Simulation summary

Within r2SCAN+rVV10, HgAuTeCl (space group P21/m) is found to have a theoretical density of 8.13 g cm⁻³, a decomposition energy (negative if stable) of 88 meV atom⁻¹ and an E_coh per atom of 2.43 eV/atom.
Rb2SnTeO6 (space group P-31c) (temperature: 300) was studied in r2SCAN+rVV10, where its maximum directional lattice thermal conductivity at 300 K from the Boltzmann transport equation with r2SCAN equals 3.66 W m⁻¹ K⁻¹, its minimum principal component of κ_ph(300 K) from the BTE at the r²SCAN level equals 1.54 W m⁻¹ K⁻¹, its r2SCAN Boltzmann-transport lattice thermal conductivity anisotropy (highest/lowest direction) at 300 K equals 2.38, its r2SCAN-BTE orientationally averaged lattice thermal conductivity at 300 K in the isotopically pure limit equals 2.98 W m⁻¹ K⁻¹, its ⟨Γ/ω⟩ (phonon BTE, r2SCAN, 300 K) equals 1.7 % and its proportion of κ_L due to wave-like phonon tunnelling at 300 K (Boltzmann equation, r2SCAN) equals 8 %.
Li2AgB2 (space group P-6m2) was studied in DFT-r2SCAN, where its magnetic moment equals 0.00 μB per atom.
Within r2SCAN+rVV10, BaThZn4Si4 (space group P4/mmm) is found to have a cell volume per atom of 19.9 A^3/atom.
Within r2SCAN+rVV10, Eu3PI3 (space group Cc) is found to have a formation energy of -1.64 eV/atom.
Within r2SCAN+rVV10, PaCl4F (space group Cc) is found to have a magnetic moment of 0.00 μB per atom.
MgMnBi (space group P21/m) was studied in DFT-r2SCAN, where its formation energy equals -0.12 eV/atom.
Mn4NF5 (space group Cmmm) was studied in r2SCAN+U, where its highest magnetic moment on any atom equals 4.25 Bohr magnetons, its magnetization equals 0.00 T and its energy of the lowest non-ferromagnetic order relative to the ferromagnetic state equals -70.5 meV per magnetic atom.
Within DFT-r2SCAN, Ba2AcNbO6 (space group P21/c) is found to have an optical permittivity ε_opt of 4.38, a lowest optical phonon frequency ω_opt(Γ) of 50 cm-1 and a maximum zone-center phonon frequency with LO-TO splitting of 745 cm-1.
ZnCo4O5 (space group I-4m2) was studied in DFT-HSE06, where its magnetic moment equals 0.00 μB per atom.
aragonite-type LaBO3 was studied in DFT-PBE, where its formation energy equals -3.02 eV/atom.
Cu5Al (space group P-62m) was studied in DFT-r2SCAN, where its modulus of rigidity (G) equals 57 GPa and its E equals 151 GPa.